First-principles data

crystal	symmetry	system	theory	hole conductivity effective mass (directional harmonic mean) [m0]	strain-induced change in total energy [meV atom⁻¹]	mean in-plane normal stress in the tension-positive convention [GPa]
orthorhombic magnesium germanium nitride	Pna2_1	+3% biaxial strain in the (001) plane, other dimensions held	PBEsol	0.523	23.51	10.15